First-principles data

compound & case & functional & remark & site-projected moment of Ir (Hirshfeld scheme) [Bohr magnetons] & total magnetization [Bohr magnetons] \\
\hline
one Ir atom on free-standing graphene with a four-atom hole (one C and its three neighbours) whose 6 rim atoms each carry one H & at the transition state for passing through & r2SCAN+rVV10 & the spin state depends on the k-mesh & 0.00 & 0 \\
one Ir atom on a free-standing pristine NbS2 monolayer with the trigonal prismatic 1H structure & in its most strongly bound position & rev-vdW-DF2 & - & 0.00 & 0 \\
1T-ZrS2 monolayer, free-standing, with adjacent upper-face and lower-face S vacancies at minimum separation and one Ir atom & adsorbed state, relaxed & r2SCAN+rVV10 & the spin state depends on the k-mesh & 0.00 & 1 \\